Computed values

| compound | space group | case | theory | remark | result |
|---|---|---|---|---|---|
| Mo3Ti5C2N2 | No. 5 | neutral Vac_N, supercell of 36 atoms | r2SCAN+SOC | - | DOS within ~0.4 eV of EF 0.622 states/eV per atom |
| ordered BaGaAlSe3.5S0.5 | No. 8 | - | PET-OMAD-S+D3(BJ) (machine-learned potential) | - | bulk elastic modulus 34 GPa |
| NbHf2CN2 | No. 107 | Ta_Hf (next to 4 C and 2 N), substituted fraction x = 1/10 | r2SCAN meta-GGA | - | a-axis lattice constant 3.187 Å; c lattice constant 13.61 Å; average bond length at the dopant site (6 nearest neighbors) 2.248 Å; ΔV_atom/V_atom -0.682 % |
| MoNb2CN2 | No. 156 | neutral Vac_C, 24-atom supercell, referenced to the pure elements | HSE06 hybrid DFT | doubtful: it includes the strain energy of another functional's geometry | defect formation enthalpy ΔHf 3.20 eV |
| Ni3V4 | No. 191 | - | HISS+SOC | - | DOS within ~0.4 eV of EF 0.622 states/eV per atom |
| Sn2Ga3NiY3 | No. 189 | - | HSE06 hybrid DFT | - | calculated VBM–CBM gap 0.00 eV |
| SnCdPbS3 | No. 156 | neutral Cd_Pb, 24-atom supercell, referenced to the pure elements | r2SCAN meta-GGA | - | defect formation enthalpy ΔHf 0.01 eV |
| InPd3 | No. 221 | - | r2SCAN meta-GGA | - | volume 16.1 Å³/atom |
| CoNaK2N6O12 | No. 202 | neutral Na_K, supercell of 44 atoms | HSE06 hybrid DFT | - | calculated widest DOS gap near the Fermi level EF 4.416 eV; calculated E_LUMO − E_HOMO 4.416 eV |
| ScF3 | No. 167 | neutral H_i, Sc-rich environment, 32 atoms per supercell | r2SCAN-L | doubtful: it includes the strain energy of another functional's geometry | defect formation enthalpy ΔHf 2.23 eV |
| Pt2Au | I4/mmm | (110) surface, 7.9 Å film | HSE06 hybrid DFT | doubtful: it includes the strain energy of another functional's geometry | specific surface energy 1.64 J m⁻² |
| Ti2HfC2N(11-20) surface | No. 156 | 4.7 Å thin film | PET-OMat-S (machine-learned potential) | - | specific surface energy 3.34 J m⁻² |